Calculated properties

crystal & space group & system & functional & magnetic moment per atom [μB per atom] \\
\hline
CoCl2 & P-3m1 & sheet, 3 layers & LDA (VWN)+U & 1.00 \\